DFT results

| compound | case | method | Wiberg bond order from In to the ligand's amide N | In–Ow Wiberg bond index (min) | max. WBI(In–OH2) |
|---|---|---|---|---|---|
| [In(H2NSO3)(H2O)5]2+ cation in aqueous media | octahedral, singlet, ligand bound by 1 amide N; ligand, in any protonation state: sulfamate | ωB97M-V/SMD//B3LYP-D4 with no outer waters | 0.37 | 0.32 | 0.33 |